DFT results

Crystal; Space group; System; Functional; Remark; Result
Sc2Se; No. 194; Sc-site Zr, 1-in-16 replacement; SevenNet-0 (machine-learned potential); -; substitution energy E_sub 0.0 eV
Si6CGe5; No. 21; Si-site Ga (next to 1 C), 1-in-12 replacement; optB88-vdW; doubtful: it includes the strain energy of another functional's geometry; substitution energy E_sub 0.1 eV
K3Rb5Pd4S4Se4; No. 1; -; MACE-MPA-0+D3(BJ) (machine-learned potential); -; "shear modulus (VRH average) 14.66 GPa; E_VRH 38.00 GPa; highest zone-center phonon frequency of the computed cell 317.6 cm-1; ΔE_mix vs. Cm Rb2PdSSe and Cm K2PdSSe 4.583 meV/atom; ν_VRH 0.296; polycrystalline longitudinal sound velocity 3.375 km/s"
In2Ga2Te5S; No. 8; -; r2SCAN+D3(BJ); -; electron effective mass m* 0.19 m₀
NaSrLaBr6; No. 143; neutral La interstitial, 27-atom simulation cell, with respect to the elemental phases; PBEsol; -; defect formation enthalpy ΔH_f 1.9 eV
IrGe4; No. 152; Ir-site Sn, 1-in-6 replacement; r2SCAN+SOC; doubtful: it includes the strain energy of another functional's geometry; substitution energy E_sub 3.6 eV
MgCd2SeTe2; No. 156; neutral H in an interstitial position, 36-atom simulation cell, with respect to the elemental phases; SCAN+rVV10; doubtful: it includes the strain energy of another functional's geometry; defect formation enthalpy ΔH_f 1.6 eV
CaIn2Bi; No. 123; neutral In vacancy, 32-atom simulation cell, with respect to the elemental phases; vdW-DF-C09; doubtful: it includes the strain energy of another functional's geometry; defect formation enthalpy ΔH_f 0.7 eV
NbRu3; No. 194; (0001) surface, film thickness 4.3 Å; r²SCAN; -; "mean nearest-neighbour distance 2.542 Å; separation of the film's two opposite outermost atomic planes 2.041 Å; minimum nearest-neighbour distance 2.542 Å"
Ru2IrSi3; No. 123; (1 1 0) surface, film thickness 10.4 Å; HSEsol; doubtful: it includes the strain energy of another functional's geometry; surface energy γ 1.1 J/m^2
Sc7Si2Te2; No. 44; Si-site Al, 1-in-6 replacement; SevenNet-0 (machine-learned potential); -; substitution energy E_sub 0.9 eV
2H-YCuO2; -; Cu-site Ni, 1-in-8 replacement; PBEsol; -; substitution energy E_sub 0.8 eV
Nb3S4; No. 176; S-site Br (6-fold site), Br doping level: 6.25%; PBEsol+DMFT; -; "maximum long-time d-shell magnetic moment in the paramagnetic phase 0.095 Bohr magnetons; maximum short-time (τ = 0) d-shell moment 1.659 Bohr magnetons"
BaAu2ZnIn; I-4m2; (100) surface, 9.0 Å film; vdW-DF-cx; -; density of states within about 0.2 eV of the Fermi energy 0.446 states/eV per atom
MgPbSnSe3; P3m1; (11-20) surface, 8.3 Å film; LDA; -; E_vac − E_VBM 4.9 eV
La2Ga2Sn; P4/mbm; Cd substituting for Sn, 1 in 6; PBEsol; -; substitution energy E_sub 0.7 eV